Compound	Symmetry	System	Functional	Result	experimental value
Ga5Al3Sb8	R3m, no. 160	-	LAK	calculated direct gap E_g,dir 0.877 eV	-
ZnSe	P63mc, no. 186	uniaxial ε_[11-20] = -2.4%, ε_⊥ = 0	DFT-HSE06	calculated direct gap E_g,dir 2.525 eV	unstrained ZnSe (sphalerite, F-43m): band gap = 2.58 eV (at Γ)
AlBiS	C2/m, no. 12	-	HSE06+D3(BJ)	calculated direct gap E_g,dir 1.167 eV	-
WGeO4	Pnna, no. 52	under biaxial strain of +2% in the (001) plane, other dimensions fixed	TPSS	calculated direct gap E_g,dir 1.511 eV	-
LaInSeTe	R3m	-	DFT-HSE06	calculated direct gap E_g,dir 2.091 eV; G_H 16.37 GPa; isotropic Young's modulus in the Voigt–Reuss–Hill (VRH) scheme 41.02 GPa; elastic stiffness constant C11 54.51 GPa; elastic stiffness constant C12 16.09 GPa; elastic stiffness constant C13 17.47 GPa	-
MgMoN2	P63/mmc, no. 194	-	DD-RSH-CAM	calculated direct gap E_g,dir 2.499 eV; median ħω of optical transitions 6.003 eV	-
TeSeO4	Ima2, no. 46	(100) in-plane biaxial strain of -3%	DFT-HSE06	calculated direct gap E_g,dir 4.098 eV	-
HfSn2Se6	C2/m, no. 12	-	r2SCAN+rVV10	calculated direct gap E_g,dir 0.955 eV	-